Simulation summary

Formula & Symmetry & Method & Remark & Heat of formation [eV per atom] \\
\hline
Nb$_{3}$Pt$_{5}$ & P4/mmm, No. 123 & DFT-r2SCAN & - & -0.66 \\
CrHgO$_{2}$ & R-3m, No. 166 & DFT-r2SCAN & - & -1.60 \\
IrSnTe & P21/c & SevenNet-l3i5 (machine-learned potential) & - & -0.36 \\
Ru$_{2}$Ni$_{4}$CoCu & C222, No. 21 & DFT-HSE06 & - & 0.41 \\
RhPtCuAl$_{3}$ & Pmm2, No. 25 & optB88-vdW & doubtful: it includes the strain energy of another functional's geometry & -0.30 \\
Li$_{5}$AgS$_{4}$ & C2/m, No. 12 & DFT-PBEsol & - & -0.92 \\
Li$_{2}$TiCl$_{6}$ & P-31m, No. 162 & vdW-DF-C09 & - & -2.15 \\
VCoCd2 & P4/mmm & DFT-r2SCAN & - & 0.31 \\
ScIn$_{2}$Se$_{4}$ & R-3m, No. 166 & PET-OMAD-S (machine-learned potential) & doubtful: it includes the strain energy of another functional's geometry & -0.85 \\
In$_{2}$BiSe & R-3m, No. 166 & DFT-HSE06 & - & -0.19 \\
TiVMoGa$_{4}$ & I-4m2, No. 119 & MS0 & doubtful: it includes the strain energy of another functional's geometry & -0.34 \\
PdCoCu$_{4}$ & Pmmm, No. 47 & SevenNet-l3i5 (machine-learned potential) & - & 0.00 \\
ordered Sn$_{0.2}$Ge$_{0.8}$Se & Immm, No. 71 & DFT-PBEsol & - & -0.28 \\
CdHg$_{3}$Zn$_{3}$Te$_{7}$ & R3m, No. 160 & WC & doubtful: it includes the strain energy of another functional's geometry & -0.20 \\
ScNbO4 & I41/a & DFT-r2SCAN & - & -3.38 \\
Ag2AlBSe4 & I-4 & DFT-HSE06 & - & -0.46 \\
Sn2Re2STe7 & P3m1 & DFT-HSE06 & doubtful: it includes the strain energy of another functional's geometry & 0.11 \\
InCuAl2O4 & P-6m2 & DFT-PBEsol & - & -2.20 \\
ordered AlSb$_{0.25}$As$_{0.75}$ & Amm2, No. 38 & MACE-MPA-0 (machine-learned potential) & - & -0.38 \\
PdSn$_{6}$ & P4/mmm, No. 123 & SOGGA & - & -0.20 \\
GeBi$_{2}$Sb$_{2}$Se$_{7}$ & P-3m1, No. 164 & DFT-HSE06 & doubtful: it includes the strain energy of another functional's geometry & -0.28 \\
Li$_{3}$AuF$_{6}$ & R3, No. 146 & DFT-r2SCAN & doubtful: a missing or small moment may come from starting with too little spin, or none & -2.26 \\
Hf$_{4}$Fe$_{3}$Co & Pmmm, No. 47 & DFT-PBEsol & - & -0.38 \\
Pd$_{3}$Sb$_{2}$Sn$_{3}$ & R-3m, No. 166 & rev-vdW-DF2 & doubtful: it includes the strain energy of another functional's geometry & 0.07 \\
Rb$_{3}$SbF$_{6}$ & R3, No. 146 & PBEsol+D3(BJ) & doubtful: it includes the strain energy of another functional's geometry & -2.73 \\
Y3Cu4Al2 & C2/m & r²SCAN+SOC & - & -0.38 \\
CsRbNaYCl6 & F-43m & DFT-PBEsol & - & -2.19 \\
Bi$_{3}$O$_{4}$Br & P4/mmm, No. 123 & LAK & - & -1.42 \\
NaInPH & P6$_{3}$mc, No. 186 & PET-MAD-S 1.6 (machine-learned potential) & - & -0.35 \\
Sr$_{2}$PdGa$_{3}$ & P6$_{3}$/mmc, No. 194 & BEEF-vdW & - & -0.53 \\
FeCo$_{4}$Pt$_{6}$Ni & Pmm2, No. 25 & DFT-r2SCAN & doubtful: it includes the strain energy of another functional's geometry & -0.18 \\
Ti2CoAl3 & Cmmm & MACE-MPA-0 (machine-learned potential) & - & -0.38 \\